{"compound": "K2AlSi", "space_group": "P4/nmm", "method": "r2SCAN", "average volume per atom [Å^3/atom]": 39.7}
{"compound": "potassium silver telluride (KAgTe)", "space_group": "No. 129", "method": "r2SCAN", "optical dielectric constant": 5.97}
{"compound": "Ga₂CdGe₂Te₂I₂", "space_group": "No. 164", "method": "r2SCAN+D4", "calculated energy band gap [eV]": 0.73}
{"compound": "intermetallic Li₂Mg₂AgGa₅", "space_group": "No. 84", "method": "r2SCAN", "enthalpy of formation [eV atom⁻¹]": -0.16}
{"compound": "lead vanadium oxide (PbV₂O₆)", "space_group": "No. 162", "method": "r2SCAN", "electron band mass [m_0]": 2.04}
{"compound": "lithium beryllium tin fluoride (LiBeSnF₅)", "space_group": "No. 12", "method": "r2SCAN+rVV10", "ΔEQ(¹¹⁹Sn) [mm/s]": 3.72}
{"compound": "intermetallic MgCu", "space_group": "No. 221", "method": "r2SCAN", "average volume per atom [Å^3/atom]": 15.2}
{"compound": "Pd₄SiP", "space_group": "No. 123", "method": "PBEsol", "density ρ [g/cm3]": 8.92, "Fermi-level density of states [per eV per atom]": 0.63}
{"compound": "intermetallic LiMgIn", "space_group": "No. 107", "method": "PBEsol", "average volume per atom [Å^3/atom]": 20.2}
{"compound": "tantalum tungsten hydride (Ta₂WH₂)", "space_group": "No. 44", "method": "r2SCAN", "average volume per atom [Å^3/atom]": 11.3}
{"compound": "CsGeF₃", "space_group": "No. 160", "method": "the Bethe-Salpeter equation (on r2SCAN's bands)", "lowest singlet exciton binding energy from the Bethe–Salpeter equation [eV]": 0.984, "energy of the first bright exciton relative to the lowest singlet exciton [meV]": 0.000, "energy difference ΔE between the first non-dark singlet state and the lowest singlet state [meV]": 0.000, "first bright exciton's total oscillator strength [per nm³]": 4.84, "oscillator strength f of the lowest-energy bright exciton, maximized over light polarization [per nm³]": 7.3, "energy of the lowest singlet exciton relative to the lowest triplet [meV]": 1201.2}
{"compound": "SrHg6Te", "space_group": "Cmcm", "method": "r2SCAN+rVV10", "net magnetic moment μ [μB/atom]": 0.00}
{"compound": "Ni3SnSbS2", "space_group": "R-3m", "method": "r2SCAN", "average volume per atom [Å^3/atom]": 16.4}
{"compound": "Zn₂PI", "space_group": "No. 115", "method": "r2SCAN", "smallest direct gap of the r2SCAN band structure underlying the model [eV]": 2.11}
{"compound": "sodium calcium copper oxide (NaCaCu₂O₄)", "space_group": "No. 38", "method": "r2SCAN+rVV10", "width of the transparency window above the lowest plasmon [eV]": 0.00, "photon-energy span of the hyperbolic band [eV]": 1.69, "CIELAB chroma": 13, "perceptual lightness L*": 52, "CIELAB red–green component": 9, "yellowness (b*)": -9}
{"compound": "LiCuIn2S4", "space_group": "I-4", "method": "r2SCAN", "net magnetic moment μ [μB/atom]": 0.00}